BAlAsSb (R3m), (11-20) surface, 7.8 Å film
functional: HSE03
calculated bandgap energy: 1.09 eV

L12 TiZn3 (Pm-3m), (111) surface, 8.9 Å film
functional: LDA
calculated bandgap energy: 0.00 eV

MgPb2SeTe2 (110) surface (I4mm, tetragonal), 6.3 Å thick
functional: PBE
calculated bandgap energy: 0.67 eV

O3Rb2Sn2 (R-3m, rhombohedral)
functional: GW (G₀W₀@PBE)
calculated bandgap energy: 1.96 eV